1. wurtzite GaN (space group P63mc), interstitial W, charge +1, spin 1/2, about Cs symmetry, nucleus: Ga with 4 N at 1.88 to 1.96 Å, 3.51 Å from the atom with the most spin: HSE06 (remark: the isotropic part lacks core polarization) isotropic ⁶⁹Ga hyperfine coupling a 56.1 MHz, axial ⁶⁹Ga hyperfine coupling b (A∥ = a + 2b) 2.74 MHz
2. monoclinic gallium(III) oxide, sulfur dopant on an oxygen site neighboring an indium dopant on a gallium site (SO–InGa), charge +1, spin 1/2, on the O site with 3 Ga at a mean 1.91 Å and the Ga site with 6 O at a mean 2.00 Å, about C1 symmetry, nucleus: Ga with 5 O at 1.93 to 2.08 Å and 1 S at 2.34 Å, 2.34 Å from the atom with the most spin: PBEsol on HSE06 geometries (remark: this charge is never the stable one; the isotropic part lacks core polarization) isotropic ⁶⁹Ga hyperfine coupling a -19.5 MHz, axial ⁶⁹Ga hyperfine coupling b (A∥ = a + 2b) 0.34 MHz